With PBEsol on r2SCAN geometries, we obtain for vacancy-mediated migration of Li in hexagonal molybdenum monocarbide (MoC) in P-6m2, hexagonal (substitutional on the Mo site, paired with V_Mo) (remark: the same calculation in r2SCAN missed its lab check) an activation energy of diffusion at a fixed vacancy concentration of 2.24 eV.